formula, symmetry, system, theory, remark, mean magnitude of the group velocity on the Fermi surface [10⁵ m/s]
Au₃Cd, "Pm3̄m, no. 221", under an applied pressure of 3 GPa, vdW-DF-C09, doubtful, 11.59